Y7As3Se6 in P-31m, No. 162 was studied in r2SCAN, where its cell volume per atom equals 27 Å³ per atom.
Within learned potential, on a structure that it relaxed and DFT didn't, the (0001) surface of PtTe in R-3m (slab: large) is found to have a MLIP adsorption energy of O (MLIP-relaxed structure, no DFT relaxation) of 2.42 eV, an adsorption energy of OH predicted by a machine-learned interatomic potential on its own optimized structure, with no DFT optimization of 1.00 eV and an adsorption energy of CH3 predicted by a machine-learned interatomic potential on its own optimized structure, with no DFT optimization of 0.97 eV.
Within r2SCAN, the (10-12) Sr2Th3CSb3 surface in P63/mcm, No. 193 is found to have a workfunction of 2.9 eV.
olivine LiFeAsO4 in Pnma was studied in r2SCAN+U, where its cell volume per atom equals 11 Å³ per atom.
HgCd5Te2Se4 in C2, No. 5 was studied in an optimally tuned hybrid (PBE-based), where its tuned short-range exact-exchange admixture equals 34.6 % and its spread Ω of the Wannier function used in the optimal tuning equals 3.50 Å².
Within r2SCAN, Zn24Be3S26 in Cm is found to have a formation energy from the elements of -0.9 eV/atom.
Hf15Ti4C16As4 in P-3m1, No. 164 was studied in r2SCAN+rVV10, where its formation energy from the elements equals -1.1 eV/atom.
Within HSE06, double perovskite Ba2MgWO6 in Fm-3m, No. 225 is found to have a calculated band gap of 4.4 eV.
Within r2SCAN, interstitial H in Ir3Be2Si in P-3m1 is found to have a binding energy of a single interstitial H atom of -1.13 eV, a volume change on inserting one H atom of 2.8 Å³ and a change in total magnetic moment of the cell on adding one H atom of 0.00 Bohr magnetons.
Within the study of a defect in HSE06 (with r2SCAN+rVV10's lattice and size correction), interstitial H in CuCd2AlTe4 in I-4 is found to have an E_C − E_D (HSE06) of 0.91 eV, an acceptor transition level of the defect above the valence band maximum (HSE06) of 0.90 eV, a HSE06 energy separation between the deepest defect level and the nearest band edge of 0.90 eV and a formation energy of interstitial H⁺ at the valence band maximum (HSE06, relative to H2 gas) of 1.15 eV.
Ba16Ga6O in C2, No. 5 was studied in r2SCAN, where its net spin moment equals 0.0 μB per atom.
LiCaAlP2 in P2/m, No. 10 was studied in r2SCAN, where its density equals 2.34 g/cc, its E_compound − E_competing phases equals -29 meV atom⁻¹ and its cohesive energy E_c equals 3.90 eV/atom.
Within r2SCAN, CdHPO3 in R-3, No. 148 is found to have a self-trapped hole (STH) level above E_v of 2.16 eV and a self-trapping energy E_ST of a hole of 0.77 eV.
Mg3Mo3O8 in P21 was studied in r2SCAN+U, where its calculated band gap equals 1.5 eV.
ordered Hg0.5Zn0.5Sn0.5Ge0.5P2 in I-4, No. 82 was studied in r2SCAN+rVV10, where its E_b (hydrogenic donor) equals 5.0 meV, its hydrogenic donor radius equals 97.5 Å and its ε_static (point-charge screening) equals 14.7.
EuAg12Cd5Sn5SiTe12Se12 in C2 was studied in r2SCAN+rVV10, where its cell volume per atom equals 30 Å³ per atom.